V$_{2}$MnS$_{4}$ [Fdd2, #43] by r²SCAN+rVV10 -> maximum magnetic moment on an individual atom 3.82 μB, volume magnetization μ$_{0M}$ 0.01 T, spin polarization ratio at the Fermi energy (absolute value) 59 %, energy change from FM to the most stable non-FM ordering -14.5 meV per magnetic atom
AlLuO$_{3}$ [R$\bar{3}$c, #167] by r²SCAN+D3 -> magnetic moment per atom 0.00 μB per atom
Ni4CuB4 [Immm] by PBE -> magnetic moment per atom 0.00 μB per atom
ZnLuCsS$_{3}$ [Cmcm, #63] by HSE06 -> theoretical E$_{g}$ 3.73 eV